Task: estimate the HSE06 ΔSCF result for a Zn atom (bonded to 4 O at 1.94 to 2.05 Å; 0.1 Å into the amorphous InGaZnO4 from the interface) in a stack of non-crystalline SiO2 layer over a non-crystalline InGaZnO4 underlayer (remark: atoms' shifts narrowly missed their lab check; one small model of the interface).
Answer: ΔEB(Zn 2p) referenced to the average line position inside the a-InGaZnO4 layer 0.35 eV

Task: estimate the r2SCAN ΔSCF result for a Zn atom (neighbours O at 1.97, 1.97 and 1.99 Å; H at 1.65 Å; nearest metal Zn at 2.78 Å; 1.65 Å from the defect) at an O vacancy holding one H (charge -1; as H on metal; the missing O was bonded to 1 In, 1 Ga and 2 Zn; nearest metals Zn at 1.9 Å, Zn at 1.9 Å, In at 2.5 Å, Ga at 2.9 Å and In at 3.4 Å) in amorphous In-Ga-Zn oxide (In:Ga:Zn = 1:1:2) (remark: not checked against measurements; a learned potential made the glass; it may ionize in a larger cell; metals trap two of the electrons, and in HSE06 such forms are almost never as stable as charge +1; includes a lasting rearrangement of the glass; without the cell's charged background, about 0.2 eV higher per unit of positive charge).
Answer: Zn 2p chemical shift in binding energy, referenced to the average of all Zn sites in the defect-free film 0.48 eV

Q: What does LAK ΔSCF on r2SCAN geometries give for a Zn atom (neighbours O at 1.94, 1.96, 1.97 and 2.13 Å; nearest metal Zn at 2.87 Å; 2.11 Å from the defect) at an O vacancy (charge +2; the missing O was bonded to 1 In and 3 Zn; nearest metals Zn at 2.0 Å, Zn at 2.1 Å, In at 2.3 Å, Zn at 2.6 Å and In at 3.2 Å) in InGaZnO4 in the amorphous phase (remark: not checked against measurements; a learned potential made the glass; without the cell's charged background, about 0.2 eV higher per unit of positive charge)?
A: The Zn 2p chemical shift in binding energy, referenced to the average of all Zn sites in the defect-free film is 0.21 eV.

Task: estimate the r2SCAN ΔSCF result for a Zn atom (with a share of the trapped electrons; neighbours O at 1.90, 1.94 and 1.97 Å; nearest metal Zn at 3.04 Å; 2.55 Å from the defect) at an O vacancy (charge 0; the missing O was bonded to 3 In and 1 Zn; nearest metals In at 2.0 Å, In at 2.4 Å, Zn at 2.6 Å, In at 2.8 Å and Zn at 3.4 Å) in amorphous In-Zn mixed oxide with a molar In-to-Zn ratio of 1:1 (remark: not checked against measurements; a learned potential made the glass).
Answer: Zn 2p chemical shift in binding energy, referenced to the average of all Zn sites in the defect-free film 0.46 eV

Task: estimate the r2SCAN ΔSCF result for a Zn atom (neighbours O at 1.92, 2.09 and 2.13 Å; H at 1.54 Å; nearest metal Zn at 3.04 Å; 1.54 Å from the defect) at an O vacancy holding one H (charge -1; as H on metal; the missing O was bonded to 1 In, 2 Ga and 1 Zn; nearest metals Ga at 1.3 Å, In at 1.7 Å, Zn at 2.7 Å, Ga at 3.1 Å and Zn at 3.3 Å) in a-InGaZnO (In:Ga:Zn = 2:1:3) (remark: not checked against measurements; a learned potential made the glass; metals trap two of the electrons, and in HSE06 such forms are almost never as stable as charge +1; without the cell's charged background, about 0.2 eV higher per unit of positive charge).
Answer: Zn 2p chemical shift in binding energy, referenced to the average of all Zn sites in the defect-free film -0.06 eV

Task: estimate the LAK ΔSCF on r2SCAN geometries result for a Zn atom (neighbours O at 1.92, 2.00 and 2.02 Å; H at 1.61 Å; nearest metal Zn at 2.88 Å; 1.61 Å from the defect) at interstitial H (charge -1; as H on metal; nearest metals Zn at 1.6 Å, Zn at 1.6 Å, In at 2.7 Å, Zn at 3.1 Å and Zn at 3.2 Å) in amorphous In-Ga-Zn oxide (In:Ga:Zn = 1:3:6) (remark: not checked against measurements; a learned potential made the glass; usually not the lowest form at this charge; includes a lasting rearrangement of the glass; without the cell's charged background, about 0.2 eV higher per unit of positive charge).
Answer: Zn 2p chemical shift in binding energy, referenced to the average of all Zn sites in the defect-free film 0.10 eV

Task: estimate the HSE06 ΔSCF on r2SCAN geometries result for P incorporated on the O sublattice in ZnO (charge -1, atom: Zn with 3 O at 2.00 Å and 1 P at 2.21 Å, 2.2 Å from the defect) (remark: such values missed their lab check, which had only other elements).
Answer: Zn 2p binding energy shift with respect to the pristine bulk -0.73 eV

Q: What does r2SCAN ΔSCF give for a Zn atom (neighbours O at 1.94, 1.95 and 2.08 Å; H at 1.70 Å; nearest metal Zn at 2.75 Å; 1.7 Å from the defect) at interstitial H (charge -1; as H on metal; nearest metals Zn at 1.7 Å, In at 1.8 Å, In at 2.4 Å, In at 3.1 Å and Zn at 3.6 Å) in amorphous In-Ga-Zn oxide (In:Ga:Zn = 2:1:2) (remark: not checked against measurements; a learned potential made the glass; usually not the lowest form at this charge; without the cell's charged background, about 0.2 eV higher per unit of positive charge)?
A: The Zn 2p chemical shift in binding energy, referenced to the average of all Zn sites in the defect-free film is 0.07 eV.

Q: What does LAK ΔSCF on r2SCAN geometries give for a Zn atom (neighbours O at 1.90, 1.92 and 1.94 Å; nearest metal Zn at 2.91 Å; 2.26 Å from the defect) at an O vacancy (charge +2; the missing O was bonded to 1 Ga and 3 Zn; nearest metals Zn at 2.3 Å, Zn at 2.4 Å, Ga at 2.7 Å, Zn at 2.7 Å and Zn at 3.2 Å) in amorphous Ga-Zn mixed oxide with a molar Ga-to-Zn ratio of 1:5 (remark: not checked against measurements; a learned potential made the glass; without the cell's charged background, about 0.2 eV higher per unit of positive charge)?
A: The Zn 2p chemical shift in binding energy, referenced to the average of all Zn sites in the defect-free film is 1.27 eV.

Q: What does LAK ΔSCF on r2SCAN geometries give for a Zn atom (neighbours O at 1.95, 2.03 and 2.05 Å; H at 1.65 Å; nearest metal Zn at 2.97 Å; 1.65 Å from the defect) at an O vacancy holding one H (charge +1; as H on metal; the missing O was bonded to 1 In, 1 Ga and 1 Zn; nearest metals Zn at 1.7 Å, In at 2.1 Å, Ga at 2.5 Å, Ga at 3.0 Å and Zn at 3.6 Å) in a-InGaZnO (In:Ga:Zn = 2:1:1) (remark: not checked against measurements; a learned potential made the glass; includes a lasting rearrangement of the glass; without the cell's charged background, about 0.2 eV higher per unit of positive charge)?
A: The Zn 2p chemical shift in binding energy, referenced to the average of all Zn sites in the defect-free film is 0.33 eV.

Task: estimate the HSE06 ΔSCF on r2SCAN geometries result for a random atom in amorphous In-Ga-Zn oxide (In:Ga:Zn = 4:2:3) (defect-free) (remark: not checked against measurements; a learned potential made the glass).
Answer: XPS binding-energy shift of Zn 2p from the zinc average in the defect-free film (lowest value among 12 sites) -0.35 eV, Zn 2p chemical shift with respect to the average Zn 2p binding energy in the defect-free film, highest of 12 sites 0.83 eV and 1σ width of the Zn 2p core-level shift (CLS) distribution for 12 sites 0.38 eV

Task: estimate the LAK ΔSCF on r2SCAN geometries result for a Zn atom (with a share of the trapped electrons; neighbours O at 1.92 and 1.99 Å; nearest metal In at 2.63 Å; 1.77 Å from the defect) at an O vacancy holding one H (charge -1; as H on metal; the missing O was bonded to 1 In and 3 Zn; nearest metals Zn at 1.6 Å, Zn at 1.8 Å, In at 2.0 Å, Zn at 2.1 Å and Zn at 3.5 Å) in a-InGaZnO (In:Ga:Zn = 1:1:4) (remark: not checked against measurements; a learned potential made the glass; it may ionize in a larger cell; metals trap two of the electrons, and in HSE06 such forms are almost never as stable as charge +1; without the cell's charged background, about 0.2 eV higher per unit of positive charge).
Answer: Zn 2p chemical shift in binding energy, referenced to the average of all Zn sites in the defect-free film 0.23 eV